Calculated properties

formula & system & method & remark & result \\
\hline
N on O's site in amorphous In-Ga-Zn oxide (In:Ga:Zn = 2:1:3) & at an O site originally bonded to Ga at 1.87 Å, Zn at 1.97 Å, Zn at 2.02 Å, Zn at 2.20 Å & HSE06 (relaxed in HSE06) & a learned potential made the glass; not checked against measurements, and a related check on crystals missed; one site in one model & transition level below conduction band (+1/0) 0.77 eV; transition level below conduction band (0/-1) 0.81 eV; transition level above valence band (+1/-1) 1.50 eV; transition level above valence band (+1/0) 1.52 eV; transition level above valence band (0/-1) 1.48 eV \\
intact O$_{2}$ molecule in the interstitial space of amorphous In–Ga–Zn oxide (In/Ga/Zn = 2/3/1) & next to a void, where at charge 0 it settles as molecular O$_{2}$ in the triplet state, one O lacking metal bonds and the other forming a 2.21 Å bond to Zn & HSE06 & a learned potential made the glass; not checked against measurements, and a related check on crystals missed; one site in one model & transition level below conduction band (0/-2) 0.88 eV; transition level below conduction band (0/-1) 1.25 eV; transition level below conduction band (-1/-2) 0.51 eV \\